Within r2SCAN+rVV10 with PBEsol's Born charges and ε∞, perovskite SrTiO3 with 4 Ba for Sr in 8 formula units (one quasi-random cell, (111) film at +2% biaxial strain, space group Cc, pseudocubic axes a ≤ b ≤ c, single domain at 0 K and fixed strain) (remark: this method missed its lab check; for one orientation of the dopants; the cell is polar, so this may be a frozen ferroelectric's response; omits the quantum motion that keeps real SrTiO3 non-polar) is found to have a minimum eigenvalue of the total (electronic + ionic) dielectric tensor of 32.8, an intermediate principal component of the diagonalized static dielectric tensor of 56.7 and a static dielectric constant ε$_{s}$ (largest principal component) of 80.2.
Within LDA, TiO$_{2}$ (rutile phase, 8-f.u. supercell, 1 Ti replaced with Hf) ((101) film clamped to the lattice of SnO2, space group P1, the ideal rutile cell's axes, single domain at 0 K and fixed strain) (remark: the same calculation in r2SCAN+rVV10 missed its lab check; for one orientation of the dopants; the cell is polar, so this may be a frozen ferroelectric's response; undoped rutile TiO2 comes out much too soft) is found to have a minimum eigenvalue of the total (electronic + ionic) dielectric tensor of 80.0, an intermediate principal component of the diagonalized static dielectric tensor of 107 and a static dielectric constant ε$_{s}$ (largest principal component) of 187.
TiO$_{2}$ in the rutile structure with Al on 2 of the Ti sites and 1 O site left vacant in 8 formula units (lowest arrangement found, (110) film at -2% biaxial strain, space group Cm, the ideal rutile cell's axes a ≤ b, single domain at 0 K and fixed strain) was studied in LDA (remark: the same calculation in r2SCAN+rVV10 missed its lab check; undoped rutile TiO2 comes out much too soft), where its minimum eigenvalue of the total (electronic + ionic) dielectric tensor equals 20.3, its intermediate principal component of the diagonalized static dielectric tensor equals 24.6 and its static dielectric constant ε$_{s}$ (largest principal component) equals 36.4.
an anatase cell of 12 TiO$_{2}$ units in which lanthanum replaces 2 of the titanium atoms and 1 oxygen atom is missing (lowest arrangement found, stress-free, space group P1, the ideal anatase cell's axes a ≤ b, single domain at 0 K and fixed strain) was studied in PBEsol (remark: the same calculation in r2SCAN+rVV10 missed its lab check; the anatase cell is partly reconstructed), where its minimum eigenvalue of the total (electronic + ionic) dielectric tensor equals 22.1, its intermediate principal component of the diagonalized static dielectric tensor equals 27.9 and its static dielectric constant ε$_{s}$ (largest principal component) equals 36.1.